Simulation summary

Crystal & System & Theory & Remark & Result \\
\hline
bare W(110) surface & C atom (in CO; bonded to O, and to 4 W of the surface) of the adsorbed product of the step Co(C5H5)(CO)* → Co(C5H5)* + CO* (earlier: CoCp(CO)2 dissociates at its bond to CO), coverage 0.88 × 10¹⁴ cm⁻² & r2SCAN+rVV10 & the product may have lower forms & internuclear distance of the carbon-oxygen bond 1.26 Å; minimum C–W bond distance to the substrate 1.98 Å; longest C–W bond length to the surface 2.69 Å; vertical distance above the highest heavy atom of the adsorbate-free surface 1.5 Å \\
clean (101) face of TiO$_2$ in the anatase structure & C atom (bonded to O and 2 C; one of 2 alike) of intact adsorbed acetylacetone (enol), coverage 0.86 × 10¹⁴ cm⁻² & r2SCAN+rVV10 & - & internuclear distance of the carbon-oxygen bond 1.27 Å; lower end of the C–C bond-length range 1.42 Å; length of the longest carbon–carbon bond 1.49 Å; vertical distance above the highest heavy atom of the adsorbate-free surface 2.2 Å \\
bare Ir(111) surface & C atom (in C10H9Co2O4; bonded to O and Co; one of 2 alike) of reacted dicobalt hexacarbonyl tert-butylacetylene (split into C10H9Co2O4 (on Ir), 2 × CO (on Ir) and H (on Ir)), coverage 0.63 × 10¹⁴ cm⁻² & r2SCAN+rVV10 & other products may be lower & internuclear distance of the carbon-oxygen bond 1.14 Å; internuclear distance of the carbon-cobalt bond 1.74 Å; vertical distance above the highest heavy atom of the adsorbate-free surface 3.8 Å \\
hydroxylated α-Al$_2$O$_3$(0001) surface with 15.3 bridging OH groups per nm² & C atom (in C2CoO2; bonded to O and Co; one of 2 alike) of the adsorbed product of the step O-H* + CoCp(CO)2 → O-Co(CO)2* + CpH, coverage 0.73 × 10¹⁴ cm⁻² & r2SCAN+rVV10 & the product may have lower forms & internuclear distance of the carbon-oxygen bond 1.15 Å; internuclear distance of the carbon-cobalt bond 1.72 Å; vertical distance above the highest heavy atom of the adsorbate-free surface 2.7 Å \\